Compound, Symmetry, Theory, Total magnetization from a noncollinear calculation [μB per formula unit]
Re3Mn, P63/mmc, "r2SCAN, by a search for non-collinear orders", 0.00